Calculated properties

Q: What does HSE06 give for Ga at the C position (Ga_C) in AgKCO₃ in Ibca (on 1 of 4 sublattice sites) (remark: doubtful: the run may have ended in a false, metastable or unconverged electronic or spin state)?
A: The substitution energy is 3.4 eV.

Task: estimate the r2SCAN result for Pb substituting for Bi in RhPdBi4 in P4/mmm (1 in 16).
Answer: density of states within about 0.4 eV of the Fermi level 0.487 states/eV per atom

Q: What does LDA give for In substituting for Sn in CaLa2CSn in P2/m (1 in 6) (remark: doubtful: it includes the strain energy of another functional's geometry)?
A: The substitution energy is 1.1 eV.

Q: What does HSE06 give for a neutral Ar interstitial in Sc2AsSe in P4/mmm (32-atom cell, from the pure elements) (remark: doubtful: it includes the strain energy of another functional's geometry)?
A: The defect formation energy is 8.0 eV.

Task: estimate the r2SCAN result for a neutral vacant Ru site (Vac_Ru) in RuNbTa₂ in Fm-3m (32-site supercell, all Δμ = 0 relative to the elemental phases).
Answer: defect formation energy 5.1 eV

Task: estimate the PBEsol result for Ni₃TlO₆(100) surface in C2/m (9.4 Å thick film).
Answer: work function 6.3 eV

Q: What does N12 give for Al₃CuAg₄(110) surface in P2/m (12.3 Å thick film)?
A: The calculated band gap is 0.0 eV.

Q: What does PBEsol give for Sn₆Ir₅Mn in P321 (distant pair)?
A: The density of states within about 0.4 eV of the Fermi level is 0.545 states/eV per atom, the spin polarisation near the Fermi level is -17.63 %, the net spin moment of the cell is 6.307 μB, the largest spin moment on one atom is 3.208 μB and the interaction energy of the pair (negative for attraction) is -0.068 eV.

Task: estimate the HSE06 result for Fe₅Mn₂(100) surface in P-1 (8.7 Å thick film).
Answer: calculated band gap 0.0 eV

Task: estimate the PBEsol result for Ga at the Sn position (Ga_Sn) in Heusler SnNi₂Nb (on 1 of 8 sublattice sites) (remark: doubtful).
Answer: density of states within about 0.4 eV of the Fermi level 0.600 states/eV per atom

Q: What does BLYP give for Sn₂Si₅GeC₂ in Cm?
A: The calculated band gap is 0.0 eV.

Task: estimate the r2SCAN result for the (110) surface of SrSbS2I in P21/m (8.4 Å film) (remark: doubtful: the cells may differ in a second way, such as a distortion that only some of them made, so their differences needn't come from the stated change).
Answer: surface energy 0.1 J/m²